First-principles data

compound  case  method  remark  distance from O to its nearest bonded Hf neighbour [Å]  longest O-Hf bond distance [Å]  O–C(ads) bond length [Å]
clean monoclinic HfO2(001) surface  surface O atom (bonded to 2 Hf, and to C of the adsorbate; level with the adsorbate-free surface's top heavy atom) beside intact adsorbed acetic acid, coverage 0.95 per nm²  r2SCAN+rVV10  the surface is metastable, as it has a lower form; at best metastable, as a reacted form is lower; a bond of the surface opens  2.12  2.21  1.41